DFT results

| crystal | case | theory | remark | result |
|---|---|---|---|---|
| a shorted capacitor of tetragonal (P4mm) PbTiO3 (001) on SrO-ended SrRuO3(001) and under Pt(001) | 17 cation planes thick, ending in TiO2, cubic perovskite SrRuO3 and fcc Pt strained to fit the film, abrupt single-domain model, polarized away from the top interface, reached by spontaneous reversal from the opposite polarity | LDA on r2SCAN+rVV10 geometries | the same calculation in HSE06 missed its lab check; carriers spilled into the film in r2SCAN+rVV10, so barriers and fields reflect a pinned band edge, not the interface | electron barrier height for polarization directed away from the interface 0.54 eV; electron barrier height for polarization directed toward the interface -0.30 eV; hole injection barrier at the electrode from which the polarization points away 1.05 eV; Schottky barrier for holes ΦBp (P toward the contact) 1.89 eV |
| (001)-oriented polar orthorhombic ZrO2 (space group Pca2_1) between short-circuited (111)-oriented copper electrodes | film: 8 cation layers, single domain, electrodes: FCC Cu strained to film, interfaces: abrupt, polarization reference: cubic fluorite | PBEsol on r2SCAN+rVV10 geometries | the same calculation in HSE06 missed its lab check | electron barrier height for polarization directed toward the interface 2.23 eV; Schottky barrier for holes ΦBp (P toward the contact) 1.61 eV |
| a shorted capacitor of polar (Pca21) ZrO2 (001) between N-ended WN(0001) electrodes | 8 cation planes thick, NiAs-type WN strained to fit the film, abrupt single-domain model, polarization counted from cubic fluorite | TASK on r2SCAN+rVV10 geometries | the same calculation in HSE06 missed its lab check; the electrode is strained by up to 6.8%; an electrode reconstructed | electron barrier height for polarization directed away from the interface 1.50 eV; Schottky barrier for holes ΦBp (P toward the contact) 1.39 eV |
| shorted capacitor of polar (Pca21) Hf0.5Zr0.5O2 (001) on Ti-ended TiN(111) and under Nb-ended NbN(111) | 8 cation planes thick, ordered alloy, rock-salt TiN and rock-salt NbN strained to fit the film, abrupt single-domain model, polarization counted from cubic fluorite, polarized toward the top interface | HSE06 band edges on the r2SCAN+rVV10 line-up | this method missed its lab check; an electrode reconstructed; electrons in the film probably pin an interface's barrier | electron barrier height for polarization directed away from the interface 1.29 eV; electron barrier height for polarization directed toward the interface 0.74 eV; hole injection barrier at the electrode from which the polarization points away 4.46 eV; Schottky barrier for holes ΦBp (P toward the contact) 5.01 eV |
| polar tetragonal (P4mm) BaTiO3(001) slab between the (001) faces of two short-circuited aluminum electrodes | 16 cation planes thick, ending in TiO2 below and BaO above, fcc Al strained to fit the film, started as one domain, polarized toward the top interface, polarity named as it started | spin-polarized r2SCAN+rVV10 on geometries relaxed without spin | the same calculation in HSE06 missed its lab check; the film split into two opposed domains, so its polarization and field are only means; an electrode reconstructed; carriers spilled into the film in r2SCAN+rVV10, so barriers and fields reflect a pinned band edge, not the interface; rough, as the potential in the film isn't linear | electron barrier height for polarization directed away from the interface -0.19 eV; electron barrier height for polarization directed toward the interface -0.55 eV; hole injection barrier at the electrode from which the polarization points away 2.34 eV; Schottky barrier for holes ΦBp (P toward the contact) 2.70 eV |
| shorted metal-ferroelectric-metal structure of Pca2_1 HfO2(001) with Ti-terminated TiN(111) as top and bottom electrodes | film thickness 10 cation planes, misfit strain taken up by rock-salt TiN, sharp interfaces, no domain walls, P measured from cubic fluorite | r2SCAN+rVV10 | the same calculation in HSE06 missed its lab check | electron barrier height for polarization directed away from the interface 1.18 eV; electron barrier height for polarization directed toward the interface 1.26 eV; hole injection barrier at the electrode from which the polarization points away 3.78 eV; Schottky barrier for holes ΦBp (P toward the contact) 3.71 eV |
| SrRuO3/t-PbTiO3 (P4mm)/SrRuO3 (001) junction with RuO2-terminated electrodes at zero bias (short circuit) | 17-cation-plane film, PbO termination, cubic perovskite SrRuO3 electrodes coherently strained to the film, sharp single-domain model, top terminal cation plane fully Ca-substituted, polarization pointing down, away from the top interface | TASK on r2SCAN+rVV10 geometries | the same calculation in HSE06 missed its lab check; sensitive to spin; a band edge is near the Fermi level in r2SCAN+rVV10, so carriers may spill into the film | electron barrier height for polarization directed away from the interface 1.80 eV; electron barrier height for polarization directed toward the interface 0.23 eV; hole injection barrier at the electrode from which the polarization points away 0.67 eV; Schottky barrier for holes ΦBp (P toward the contact) 2.25 eV |
| (111)-oriented polar orthorhombic Hf0.5Zr0.5O2 (space group Pca2_1) between short-circuited (0001)-oriented ruthenium electrodes | 6-cation-plane ordered-alloy film, hcp Ru electrodes strained to the film's in-plane lattice, abrupt monodomain model, P referenced to cubic fluorite, top electrode's interfacial plane replaced by W, polarization directed toward the top interface | LDA on r2SCAN+rVV10 geometries | the same calculation in HSE06 missed its lab check; the film became distorted at an interface | electron barrier height for polarization directed away from the interface 1.45 eV; electron barrier height for polarization directed toward the interface 1.01 eV; hole injection barrier at the electrode from which the polarization points away 2.52 eV; Schottky barrier for holes ΦBp (P toward the contact) 2.95 eV |
| slab of Pca2_1 ZrO2(001) in contact on both sides with the Co face of short-circuited CoSi2(001) electrodes | ferroelectric: 8 cation layers, single domain, electrodes: fluorite-type CoSi2 strained to the ferroelectric, interfaces: abrupt, polarization reference: cubic fluorite | PBEsol on r2SCAN+rVV10 geometries | the same calculation in HSE06 missed its lab check | electron barrier height for polarization directed away from the interface 1.11 eV; electron barrier height for polarization directed toward the interface 2.52 eV; Schottky barrier for holes ΦBp (P toward the contact) 1.34 eV |
| a shorted capacitor of polar (Pca21) Hf0.5Zr0.5O2 (001) between Ta-ended TaN(111) electrodes | 8 cation planes thick, ordered alloy, rock-salt TaN strained to fit the film, abrupt single-domain model, polarization counted from cubic fluorite, with 1/2 O removed for each outermost cation at its top interface, polarized toward the top interface | r2SCAN+rVV10 | the same calculation in HSE06 missed its lab check; an electrode reconstructed | electron barrier height for polarization directed away from the interface 0.97 eV; electron barrier height for polarization directed toward the interface 0.56 eV; hole injection barrier at the electrode from which the polarization points away 3.63 eV; Schottky barrier for holes ΦBp (P toward the contact) 4.03 eV |
| (001)-oriented polar orthorhombic HfO2 (space group Pca2_1) between short-circuited (110)-oriented molybdenum electrodes | 8 cation planes thick, bcc Mo strained to fit the film, abrupt single-domain model, polarization counted from cubic fluorite, with 1/2 O removed for each outermost cation at its top interface, polarized away from the top interface | RPBE on r2SCAN+rVV10 geometries | the same calculation in HSE06 missed its lab check | electron barrier height for polarization directed away from the interface 1.57 eV; electron barrier height for polarization directed toward the interface 2.32 eV; hole injection barrier at the electrode from which the polarization points away 3.03 eV; Schottky barrier for holes ΦBp (P toward the contact) 2.27 eV |
| a shorted capacitor of polar (Pca21) Hf0.5Zr0.5O2 (001) between Mo(110) electrodes | 8 cation planes thick, ordered alloy, bcc Mo strained to fit the film, abrupt single-domain model, polarization counted from cubic fluorite, with W in place of the metal of the electrode's first plane at its top interface, polarized away from the top interface | PBEsol on r2SCAN+rVV10 geometries | the same calculation in HSE06 missed its lab check | electron barrier height for polarization directed away from the interface 1.28 eV; electron barrier height for polarization directed toward the interface 1.36 eV; hole injection barrier at the electrode from which the polarization points away 2.76 eV; Schottky barrier for holes ΦBp (P toward the contact) 2.68 eV |
| a shorted capacitor of wurtzite Al0.67Sc0.33N (0001) between Mo(110) electrodes | 8 cation planes thick, ordered alloy with zigzag chains of the rarer cation, bcc Mo strained to fit the film, abrupt single-domain model, with 1/3 N removed and 1/3 O added for each outermost cation at its top interface, polarized away from the top interface | RPBE on r2SCAN+rVV10 geometries | the same calculation in HSE06 missed its lab check | electron barrier height for polarization directed away from the interface 0.93 eV; electron barrier height for polarization directed toward the interface 1.27 eV; hole injection barrier at the electrode from which the polarization points away 2.10 eV; Schottky barrier for holes ΦBp (P toward the contact) 1.75 eV |
| shorted metal-ferroelectric-metal structure of Pca2_1 ZrO2(001) with B-terminated TiB2(0001) as top and bottom electrodes | sharp-interface monodomain model, 8 cation planes, TiB2 (AlB2 prototype) strained to the film's in-plane cell, cubic fluorite reference for P | TASK on r2SCAN+rVV10 geometries | the same calculation in HSE06 missed its lab check | electron barrier height for polarization directed away from the interface 1.86 eV; electron barrier height for polarization directed toward the interface 2.62 eV; hole injection barrier at the electrode from which the polarization points away 3.30 eV; Schottky barrier for holes ΦBp (P toward the contact) 2.54 eV |
| a shorted capacitor of polar (Pca21) Hf0.5Zr0.5O2 (001) between Ti-ended TiN(111) electrodes | 8 cation planes thick, ordered alloy, rock-salt TiN strained to fit the film, abrupt single-domain model, polarization counted from cubic fluorite, with 1/6 O added for each outermost cation at its top interface, polarized away from the top interface | LDA on r2SCAN+rVV10 geometries | the same calculation in HSE06 missed its lab check; the film became distorted at an interface | electron barrier height for polarization directed away from the interface 0.72 eV; electron barrier height for polarization directed toward the interface 0.32 eV |
| polar o-phase (Pca21) Hf0.5Zr0.5O2 (111) layer between two grounded Rh (111) contacts | 6 cation planes thick, ordered alloy, fcc Rh strained to fit the film, abrupt single-domain model, polarization counted from cubic fluorite, with 1/2 N added for each outermost cation at its top interface, polarized toward the top interface | TASK on r2SCAN+rVV10 geometries | the same calculation in HSE06 missed its lab check | electron barrier height for polarization directed away from the interface 2.52 eV; electron barrier height for polarization directed toward the interface 2.78 eV; hole injection barrier at the electrode from which the polarization points away 2.81 eV; Schottky barrier for holes ΦBp (P toward the contact) 2.56 eV |